Simulation summary

Crystal; Space group; Case; Method; Remark; Substitution energy [eV]
RbNbOBr4; C2; K substituting for Rb, 1 in 4; r²SCAN+D3(BJ); -; 0.1
YAu2Si2; I4/mmm; As substituting for Si, 1 in 10; DFT-HSE06; doubtful: it includes the strain energy of another functional's geometry; 0.4
NiAs-type scandium monotelluride; -; antimony incorporated on the scandium sublattice (Sb(Sc)), substitution level 1/18; WC; doubtful: it includes the strain energy of another functional's geometry; 3.7
monoclinic ordered Sc0.5In0.5N; #15; oxygen incorporated on the nitrogen sublattice (O(N)) (next to 3 In and 3 Sc), substitution level 1/16; DFT-HSE06; doubtful: it includes the strain energy of another functional's geometry; -1.7
tetragonal GaSiTe4; #82; sulfur incorporated on the tellurium sublattice (S(Te)), substitution level 1/20; SevenNet-l3i5 (machine-learned potential); -; -0.6
trigonal Ta4WTiC6; #156; hafnium incorporated on the tantalum sublattice (Hf(Ta)) (site 2 of 4), substitution level 1/16; r²SCAN+SOC; doubtful: it includes the strain energy of another functional's geometry; -0.8
HfZrIr4Zn2; P4/mmm; Ti substituting for Zr, 1 in 4; DFT-HSE06; -; -0.2
orthorhombic MgCdSTe; #24; phosphorus incorporated on the sulfur sublattice (P(S)), substitution level 1/8; r²SCAN+D3(BJ); -; 3.0